DFT results

crystal; space group; case; functional; cell volume per atom [Å³ per atom]
LiCdInSe3; Cm; +1.2% biaxial strain in the (001) plane; r²SCAN; 27
Cs2Y2S3Te; P3m1; -4.5% biaxial strain in the (0001) plane; MACE-MPA-0 (machine-learned potential); 30
GeSn2; P3m1; -; PET-OMat-S (machine-learned potential); 32
Ca4Co; Pm-3m; -; r²SCAN; 34